Simulation summary

Within DFT (r2SCAN), Cu_Si at the C-core 30° Shockley partial in the basal plane of SiC (P6$_{3}$mc) (4H polytype, Burgers vector 1/3⟨1-100⟩, line along ⟨11-20⟩, glide plane (0001), core structure: glide set, with its core atoms paired along the line, one defect per 12.3 Å of line) is found to have a nearest-neighbour distance of Cu in the bulk, charge state -1 of 1.99 Å, a Lowdin charge of Cu, bulk defect in charge state -1 of 1.12 e and a Hirshfeld-projected atomic moment of copper in the bulk for defect charge -1 of 0.62 μB.
a single Cu interstitial in a-C:H with 36% H content (charge -1, mean over cells' lowest sites) was studied in DFT (r2SCAN) (remark: this method missed its lab check; the glass is a bond-switching model), where its distance from Cu to its nearest neighbor equals 1.89 Å.
Within DFT (r2SCAN), an extra Cu atom in borophosphosilicate glass with three B and two P to 14 Si (charge -1, mean over cells' lowest sites) (remark: this method missed its lab check; the glass is a bond-switching model) is found to have a distance from Cu to its nearest neighbor of 1.81 Å.
Within DFT (PBEsol), Cu_Ir at the 1/2⟨110⟩ edge dislocation in Ir (Fm$\bar{3}$m) (Burgers vector 1/2⟨110⟩, line along ⟨112⟩, glide plane (111), one defect per 9.4 Å of line) is found to have a Cu nearest-neighbour distance at the dislocation core of 2.51 Å, a Löwdin atomic charge of Cu at the dislocation core of 0.55 e, a core-centre distance of the minimum-energy site of 1.8 Å and an excess Voronoi volume of its most stable site in the clean dislocation core of -1.8 %.
Within DFT (r2SCAN), Cu interstitial in a-TeO$_{2}$ (charge 0, mean over cells' lowest sites) (remark: this method missed its lab check; a learned potential made the glass) is found to have a distance from Cu to its nearest neighbor of 1.92 Å.
Within DFT (r2SCAN), an added copper atom in amorphous SiO$_{2}$ of normal density made by bond switching (charge +2, mean over cells' lowest sites) (remark: this method missed its lab check; the glass is a bond-switching model) is found to have a distance from Cu to its nearest neighbor of 1.96 Å.
Interstitial Cu at the 30° Shockley partial in Ge (Fd-3m) (Burgers vector 1/6⟨112⟩, line along ⟨110⟩, glide plane (111), core structure: glide set, with its core atoms paired along the line, one defect per 16.1 Å of line) was studied in DFT (r2SCAN), where its nearest-neighbour distance of Cu in the bulk, charge state +1 equals 2.45 Å and its Lowdin charge of Cu, bulk defect in charge state +1 equals 0.83 e.
Cu interstitial in a-Si$_{2}$N$_{2}$O (charge 0, mean over cells' lowest sites) was studied in DFT (r2SCAN) (remark: this method missed its lab check; a learned potential made the glass; charge or spin leaves the guest in some cells; an electronic state is unsure; the guest binds to a flaw of the glass in some cells), where its distance from Cu to its nearest neighbor equals 1.99 Å.
an extra Cu atom in hydrogenated amorphous silicon carbonitride (SiCN:H) with 39% H (charge +2, mean over cells' lowest sites) was studied in DFT (r2SCAN) (remark: this method missed its lab check; the glass is a bond-switching model; an electronic state is unsure), where its distance from Cu to its nearest neighbor equals 1.78 Å.
Cu interstitial in a-In$_{2}$O$_{3}$ (charge +1, mean over cells' lowest sites) was studied in DFT (r2SCAN) (remark: this method missed its lab check; a learned potential made the glass; charge or spin leaves the guest in some cells), where its distance from Cu to its nearest neighbor equals 1.81 Å.